HfPd6Zn5 in Cmmm, (010) surface, 6.0 Å film by HSE06 => electron work function 4.38 eV
Pd2CuAl in I4/mmm, (100) surface, 12.0 Å film by rev-vdW-DF2 => electron work function 4.86 eV
CaPdGa2Ge in I4mm, (100) surface, 8.2 Å film by PBEsol => electron work function 3.96 eV
Sc2InSe in R-3m, (11-20) surface, 5.4 Å film by mBEEF => electron work function 3.40 eV
BaTiH4 in R-3m, (11-20) surface, 6.9 Å film by BLYP => electron work function 0.27 eV
TiNbO4, film, in (110) orientation,, about 7 Å thick ({100} on the underlying tetragonal axes) by HSE06 => electron work function 4.19 eV
NaFeH3 in P6_3/mmc, (11-20)-oriented surface, 5.0 Å film by PBEsol => electron work function 3.04 eV
TiVO4 in Pmma, (100) surface, 7.6 Å film by PBEsol => electron work function 4.85 eV
YAu4Sn in P4/mmm, (101)-oriented surface, 13.5 Å film by HSE06 => electron work function 4.47 eV
Ti4Pd4Zn in I4/mmm, (001)-oriented surface, 5.7 Å film by r2SCAN+SOC => electron work function 4.02 eV
Ir3Cu2 in R-3m, (10-11)-oriented surface, 4.6 Å film by r2SCAN (remark: doubtful: the cells may differ in a second way, such as a distortion that only some of them made, so their differences needn't come from the stated change) => electron work function 5.09 eV
CaPt2GeSi in P4/nmm, (100)-oriented surface, 8.5 Å film by rev-vdW-DF2 => electron work function 4.36 eV
AgInSe2 in R-3m, (11-20) surface, 9.9 Å film by PBEsol => electron work function 4.73 eV
Au4Cu4Sn in I4/m, (001)-oriented surface, 8.7 Å film by PBEsol => electron work function 4.80 eV
La3In2Ga2 in C2/m, (001)-oriented surface, 7.8 Å film by optPBE-vdW => electron work function 3.34 eV
Ag2In3 in C2/m, (100)-oriented surface, 13.5 Å film by HISS => electron work function 4.11 eV
NiGe in P6/mmm, (10-10)-oriented surface, 5.7 Å film by LDA => electron work function 4.98 eV
Rh6CuAl5 in Cmmm, (010)-oriented surface, 12.6 Å film by SOGGA => electron work function 4.87 eV
NbCoP in P-62m, (10-10)-oriented surface, 10.4 Å film by HSE06 => electron work function 3.74 eV
Ba3Zn4Ge2 in C2/m, (010)-oriented surface, 8.8 Å film by HSE06 => electron work function 2.53 eV
MgScCu2 in Fm-3m, (110) surface, 6.7 Å film by PBEsol => electron work function 3.71 eV
Sc3S2 in R-3c, (0001)-oriented surface, 8.8 Å film by LDA => electron work function 4.26 eV
Ti4Ni2P3 in Amm2, (010)-oriented surface, 21.4 Å film by HSEsol (remark: doubtful: the smearing may have much effect on the result) => electron work function 3.64 eV
Sc2SnO2 in I4/mmm, (100)-oriented surface, 7.1 Å film by SG4 => electron work function 3.04 eV
IrRh4 in I4/m, (110)-oriented surface, 4.2 Å film by r2SCAN => electron work function 4.53 eV
TiRu2Si, film, in (110) orientation,, about 15 Å thick by vdW-DF3-opt2 => electron work function 4.62 eV
RuIn3, film, in (100) orientation,, about 7 Å thick by LDA (remark: doubtful) => electron work function 4.05 eV
YCu4 in I4/mmm, (001) surface, 4.4 Å film by HISS => electron work function 3.18 eV
Au3Ge2 in P-1, (100)-oriented surface, 19.5 Å film by HSE06 => electron work function 4.66 eV
δ-Al3Ni2, (11-20)-oriented surface, 8.0 Å film by LDA => electron work function 4.91 eV
ordered Hf0.5Ti0.5C, film, in (100) orientation,, about 10 Å thick ({110} on the underlying cubic axes), with Cr for the outermost Ti by r2SCAN => electron work function 3.93 eV
Rh5Ge2Si in Pbam, (100)-oriented surface, 8.1 Å film by PBEsol => electron work function 4.58 eV